DFT results

Compound, Space group, System, Method, Remark, Effective mass of electrons [m₀], lab value
Ag3Cu5O4, Cm, "+1.6% uniaxial strain along [001], other dimensions held", PBEsol, doubtful: the gap is so narrow that the bands may be inverted, 0.80, -
ZnSnSSe, "P3m1, No. 156", -, r2SCAN, -, 0.43, -
Zr₂PbBaO₆, "Amm2, No. 38", "(001) biaxial strain, ε = +3%", AM05, -, 0.75, -
CdKCO₃F, "P6̄m2, No. 187", -, LDA, -, 0.41, -
ordered Sn₀.₂₅Ge₀.₇₅O₂, "Cmmm, No. 65", -4.5% [001] uniaxial strain, PBEsol+D3, -, 0.22, -
Zr₃Si₃N₈, "R3, No. 146", -, TPSS, -, 1.08, -
ZrSc₂BaO₆, "P4/mmm, No. 123", same cell size and shape as BaAl₂ZrO₆, PBEsol, -, 0.56, -
Cs2Sn2Cl3Br3, P4mm, +0.8% biaxial strain in the (110) plane, PBEsol, -, 0.41, -
ordered MoS₀.₂₅Se₁.₇₅, "P3m1, No. 156", "(0001) biaxial strain, ε = -0.5%", PBE+D3(BJ), -, 0.57, -
KAg2Cl3, Immm, -, PBE, -, 0.33, -
B₃NP₂, "Imm2, No. 44", "(100) biaxial strain, ε = +3%", GFN1-xTB (tight binding), -, 0.74, -
cubic magnesium germanide, -, at 3 GPa, PBE, -, 0.22, "Mg2Ge (CaF2 type, Fm-3m) at ambient pressure: electron mass = 0.18 m_e (lowest conduction subband at X)"
ordered BeI₁.₂₅Br₀.₇₅, "P1, No. 1", -, LDA, doubtful, 0.46, -
Zn₃PbS₄, "R3m, No. 160", same cell size and shape as PbCd₃S₄, PBE, -, 0.25, -
wurtzite GaP, P63mc, -1.5% biaxial strain in the (0001) plane, LDA, -, 0.30, "GaP (F-43m): electron mass = 0.25 m_e (n-type, cyclotron mass, B along [100], pulsed-field cyclotron resonance)"
CdI2-type hafnium diselenide, -, "(0001) biaxial strain, ε∥ = +3%, ε⊥ = 0", LDA, -, 0.50, -
MgGeN₂ (magnesium germanium nitride), "P3m1, No. 156", -, LDA, -, 0.14, -
Al₃Ga₂InP₆, "Pm, No. 6", "(010) biaxial strain, ε∥ = +1.5%, ε⊥ = 0", PBEsol, doubtful, 0.41, -
BiTaO₄ (bismuth tantalate), "Cmmm, No. 65", -, mBJ, doubtful, 0.43, -
Ti₂ZrBa₃O₉, "Pmm2, No. 25", at 3 GPa, PBEsol, -, 0.70, -
Ca₃AsPO₈, "R3m, No. 160", "uniaxial [112̄0] strain of +3%, laterally clamped", PBEsol, -, 0.50, -
Ta₂O₅ (tantalum pentoxide), "Cmmm, No. 65", -, PBEsol, doubtful, 0.39, -
ZrBa₂GeO₆, "Amm2, No. 38", -, r²SCAN+rVV10, -, 0.38, -
AlInScN₃, "Imm2, No. 44", +1.6% [001] uniaxial strain, AM05, -, 0.51, -
Ta₂ScYO₈, "C2, No. 5", -, r2SCAN, doubtful, 1.55, -
BiAlPb₂O₆, "Fm3̄m, No. 225", at 8 GPa, r2SCAN, -, 0.27, -
NiKPS₄, "P4₂/mnm, No. 136", "(001) biaxial strain, ε = +2%", TPSS, -, 1.22, -
ordered Na₀.₅Li₀.₅C, "Imm2, No. 44", "(010) biaxial strain, ε∥ = +3%, ε⊥ = 0", PBE+D4, -, 1.14, -
Cu₂WS₄ (copper tungsten sulfide), -, two-dimensional structure, PBEsol, -, 1.27, -
marcasite iron disulfide, -, "(001) biaxial strain, ε∥ = +2%, ε⊥ = 0", PBEsol, -, 1.49, -
ordered In₀.₅Al₀.₅P₀.₅As₀.₅, "Pmm2, No. 25", +2% [100] uniaxial strain, PBEsol+D3(BJ), -, 0.10, -
TiRuBi₂O₆, "R3̄, No. 148", -, PBE, -, 0.27, -